Computed values

When an unsupported 2-cation-layer (100) slab cleaved from ferroelectric o-HfO2 (Pca21) (polar axis [001], H2O-covered surfaces (2 H2O/25 Å² each)) is calculated with one-shot HSE06 on r2SCAN+rVV10 orbitals and geometries (remark: the same calculation in r2SCAN+rVV10 missed its lab check), the E_surf (mean of both faces, relative to the crystal and free H2O at 0 K) is 0.0 J m-2.
When an unsupported (211) nanosheet comprising 5 cationic layers of antipolar Pbca-Hf0.5Zr0.5O2 (indexing cell: 10.0 × 5.2 × 5.1 Å, cation order: alternating Hf/Zr planes, H2O coverage: 4 per 90 Å² cell on each face) is calculated with one-shot HSE06 on r2SCAN+rVV10 orbitals and geometries (remark: the same calculation in r2SCAN+rVV10 missed its lab check), the E_surf (mean of both faces, relative to the crystal and free H2O at 0 K) is 0.4 J m-2 and the E_ads per H2O on the clean slab (negative if exothermic) is -1.169 eV.
We ran r2SCAN+rVV10 on a free-standing (110) film of 8 cation layers cut from monoclinic (P21/c) ZrO2 (with 2 × (O replaced by 2 F) on each face per 39 Å² cell) (remark: not checked against measurements) and found that its E_surf (mean of both faces, relative to the crystal and free HF and H2O at 0 K) is -0.3 J m-2, its energy measured from bulk monoclinic (P21/c) and reservoirs of free HF and H2O at 0 K is -76.1 meV per cation, its total-energy change per oxygen atom of the bare film replaced by 2 F, with uptake of HF and release of H2O (exothermic if negative) is -2.363 eV, its magnitude of the vacuum-level step across the film is 0.00 eV and its IE shift vs. bare film (from bulk E_v, avg. of both faces) is 3.58 eV.